formula & case & theory & remark & result \\
\hline
bare copper(111) & reaction [CH3S]* + HfCp(NMe2)3 → NMe2* + [CH3S]Hf(C5H5)(NMe2)2 (HfCp(NMe2)3 = (cyclopentadienyl)tris(dimethylamido)hafnium) at a full inhibitor layer of methanethiol (bound by MeSH → CH3S* + ½ H2; 6.1 per nm²), less one molecule per cell,, surface cell area 1.48 nm² & optB88-vdW//r²SCAN+rVV10 & not checked against measurements & E$_{TS}$ − E(separated reactants) 0.66 eV; transition-state energy relative to the adsorbed state 1.73 eV; reaction energy with the products still adsorbed, referenced to the separated reactants 0.22 eV; E(separated products) − E(separated reactants) 1.19 eV \\
glassy SiO$_2$ & reaction Si-O + H2O → Si-OH + H-O of one molecule with one Si-O bond, avg. over 3 typical bond sites & r²SCAN+rVV10 & barely checked against measurements; a learned potential made the glass; probably about 0.2 eV too low, to judge by coupled cluster on molecules & transition state energy E$_{TS}$ (referenced to the free gas and pristine glass) 1.22 eV; transition-state energy above the molecule's lowest state beside the bond 1.69 eV \\